Computed values

bare Cu<sub>2</sub>O (111) substrate, C atom (in C2F3O2; bonded to 2 O and C) of reacted CF3COOH (split into C2F3O2 (on Cu) and H (on O)), coverage 0.81 per nm² | r2SCAN+rVV10 (remark: another termination may be more stable; the surface is metastable, as it has a lower form; includes a rearrangement of the slab; other products may be lower) | shortest bond length C-O 1.24 Å | longest bond length C-O 1.26 Å | bond length C-C 1.55 Å | height above the adsorbate-free surface's top heavy atom 2.1 Å
(0001) surface of α-quartz (SiO<sub>2</sub>) with 9.7 geminal silanol groups per nm², C atom (in a molecule with no bond to the surface; bonded to 2 O and C) of intact adsorbed acetic acid, coverage 0.70 per nm² | r2SCAN+rVV10 | shortest bond length C-O 1.23 Å | longest bond length C-O 1.31 Å | bond length C-C 1.49 Å | height above the adsorbate-free surface's top heavy atom 2.1 Å